DFT results

| crystal | case | functional | remark | log10 of the net rate per site in s⁻¹ at 150 °C, ignoring competing reactions | log10 of the net rate per site in s⁻¹ at 250 °C, ignoring competing reactions | log10 of the net rate per site in s⁻¹ at 350 °C, ignoring competing reactions |
|---|---|---|---|---|---|---|
| a-SiO2 (4.1 OH/nm²) | reaction [C5H9O2]* + Ru(tmm)(CO)3 → [C5H9O2]Ru(tmm)(CO)2* + CO (Ru(tmm)(CO)3 = tricarbonyl(trimethylenemethane)ruthenium) at a full inhibitor layer of pivalic acid (bound by tBuCOOH + OH* → C5H9O2* + H2O; 2.8 per nm²), surface cell area 1.45 nm², p = 10 Pa | transition-state theory on optB88-vdW//r2SCAN+rVV10 | not checked against measurements; an unconfirmed saddle; one patch of a glass that a learned potential made; the slab has a lower form; with estimated vibrations | -15.8 | -13.1 | -11.3 |
| bare Cu(111) | reaction [C6H5S]* + Ru(tmm)(CO)3 → [C6H5S]Ru(tmm)(CO)2* + CO (Ru(tmm)(CO)3 = tricarbonyl(trimethylenemethane)ruthenium) at a full inhibitor layer of benzenethiol (bound by PhSH → C6H5S* + ½ H2; 5.4 per nm²), less one molecule per cell,, 1.48 nm² cell, gas at 10 Pa | transition-state theory on r2SCAN+rVV10 | not checked against measurements; a lower path may exist; from a constrained structure, not a true saddle; the final products' energy is unknown; with estimated vibrations | -49.6 | -40.3 | -33.9 |